Simulation summary

According to LAK on r²SCAN geometries, an O atom (bonded to 1 In, 1 Ga and 1 Zn; 2.78 Å from the defect) at an O vacancy holding two H (charge 0; as two H on metals; the missing O was bonded to 4 In; nearest metals In at 2.1 Å, In at 2.2 Å, In at 2.5 Å, In at 2.5 Å and Ga at 3.6 Å) in a-InGaZnO (In:Ga:Zn = 3:1:2) (remark: such values missed their lab check; a learned potential made the glass) has a NQCC C_Q for ¹⁷O of 4.45 MHz.
According to LAK on r²SCAN geometries, an O atom (bonded to 1 In and 2 Zn; 2.67 Å from the defect) at interstitial H (charge -1; as H on metal; nearest metals Zn at 1.6 Å, In at 2.0 Å, In at 2.7 Å, Zn at 2.7 Å and Zn at 2.8 Å) in amorphous InZnO_x (In/Zn = 1/1) (remark: such values missed their lab check; a learned potential made the glass; usually not the lowest form at this charge; includes a lasting rearrangement of the glass) has a NQCC C_Q for ¹⁷O of 5.03 MHz.
According to r²SCAN, an O atom (bonded to 2 In and 2 Ga; 2.44 Å from the defect) at an O vacancy holding one H (charge +1; as H on metal; the missing O was bonded to 3 In and 1 Ga; nearest metals Ga at 2.0 Å, In at 2.1 Å, In at 2.2 Å, In at 2.4 Å and In at 3.6 Å) in amorphous InGaO_x (In/Ga = 3/1) (remark: such values missed their lab check; a learned potential made the glass; the sign means little, as η is near 1) has a NQCC C_Q for ¹⁷O of 3.25 MHz and a ηQ of 0.91.
According to HSE06 on r²SCAN geometries, an O atom (bonded to 1 Ga and 3 Zn; 2.65 Å from the defect) at an O vacancy holding one H (charge -1; as H on metal; the missing O was bonded to 2 Ga and 1 Zn; nearest metals Ga at 1.7 Å, Zn at 1.9 Å, Ga at 2.5 Å, Zn at 3.2 Å and Ga at 3.3 Å) in a-InGaZnO (In:Ga:Zn = 1:3:6) (remark: such values missed their lab check; a learned potential made the glass; it may ionize in a larger cell; metals trap two of the electrons, and in HSE06 such forms are almost never as stable as charge +1) has a NQCC C_Q for ¹⁷O of 3.38 MHz.
According to HSE06 on r²SCAN geometries, an O atom (bonded to 4 Zn; 3.75 Å from the defect) at an O vacancy (charge 0; the missing O was bonded to 3 Ga; nearest metals Ga at 1.5 Å, Ga at 1.9 Å, Ga at 2.1 Å, Zn at 3.2 Å and Zn at 3.6 Å) in amorphous GaZnO_x (Ga/Zn = 1/1) (remark: such values missed their lab check; a learned potential made the glass; includes a lasting rearrangement of the glass) has a NQCC C_Q for ¹⁷O of 2.55 MHz.
According to HSE06 on r²SCAN geometries, an O atom (bonded to 1 In and 3 Zn; 2.91 Å from the defect) at an O vacancy holding one H (charge -1; as H on metal; the missing O was bonded to 1 Ga and 2 Zn; nearest metals Zn at 1.2 Å, Zn at 1.8 Å, Ga at 1.9 Å, Zn at 3.3 Å and Ga at 3.8 Å) in amorphous InGaZnO4 of low density (5.53 g/cm³) (remark: such values missed their lab check; a learned potential made the glass; it may ionize in a larger cell; metals trap two of the electrons, and in HSE06 such forms are almost never as stable as charge +1) has a NQCC C_Q for ¹⁷O of 1.79 MHz.
According to HSE06 on r²SCAN geometries, an O atom (of a hydroxyl; neighbours Zn at 1.87 Å (which has 4 O), Zn at 1.93 Å (4 O); H at 0.972 Å; 0.97 Å from the defect) at interstitial H (charge +1; as a hydroxyl; nearest metals Zn at 2.4 Å, Zn at 2.5 Å, Ga at 2.6 Å, Zn at 2.7 Å and Ga at 3.4 Å) in amorphous Ga-Zn oxide (Ga:Zn = 1:2) (remark: such values missed their lab check; a learned potential made the glass; includes a lasting rearrangement of the glass; the sign means little, as η is near 1) has a NQCC C_Q for ¹⁷O of 6.37 MHz and a ηQ of 0.95.
At the r²SCAN with semicore states level, an O atom (bonded to 2 In and 2 Ga at 1.90 to 2.32 Å) in amorphous InGaO_x (In/Ga = 1/5) (non-defective cell, melt-quench realization 4) (remark: such values missed their lab check; a learned potential made the glass) shows a NQCC C_Q for ¹⁷O of 2.23 MHz.
At the LAK on r²SCAN geometries level, an O atom (bonded to 3 In and 1 Zn; 3.89 Å from the defect) at an O vacancy with one H 4.1 Å away (charge +1; as H on metal; the missing O was bonded to 4 In; the metals nearest to the vacant site are In at 2.2 Å, In at 2.3 Å, In at 2.5 Å, In at 2.7 Å and Zn at 2.9 Å) in amorphous InZnO_x (In/Zn = 5/1) (remark: such values missed their lab check; a learned potential made the glass) shows a NQCC C_Q for ¹⁷O of 1.75 MHz.
At the LAK on r²SCAN geometries level, an O atom (bonded to 3 In; 2.37 Å from the defect) at an O vacancy (charge +2; the missing O was bonded to 1 In, 1 Ga and 1 Zn; nearest metals In at 2.1 Å, Ga at 2.1 Å, Zn at 2.4 Å, In at 3.2 Å and Ga at 3.3 Å) in a-InGaZnO (In:Ga:Zn = 3:1:1) (remark: such values missed their lab check; a learned potential made the glass) shows a NQCC C_Q for ¹⁷O of 4.60 MHz.
According to r²SCAN, an O atom (bonded to 4 Zn; 3.32 Å from the defect) at an O vacancy holding one H (charge -1; as H on metal; the missing O was bonded to 3 Zn; nearest metals Zn at 1.7 Å, Zn at 1.7 Å, Zn at 2.8 Å, Zn at 3.1 Å and In at 3.1 Å) in amorphous In-Zn oxide (In:Zn = 1:2) (remark: such values missed their lab check; a learned potential made the glass; it may ionize in a larger cell; metals trap two of the electrons, and in HSE06 such forms are almost never as stable as charge +1; includes a lasting rearrangement of the glass) has a NQCC C_Q for ¹⁷O of 2.13 MHz and a ηQ of 0.75.
At the LAK on r²SCAN geometries level, an O atom (bonded to 1 In and 2 Ga at 1.85 to 2.14 Å) in a-InGaZnO (In:Ga:Zn = 2:3:1) (non-defective cell, melt-quench realization 5) (remark: such values missed their lab check; a learned potential made the glass) shows a NQCC C_Q for ¹⁷O of 4.10 MHz.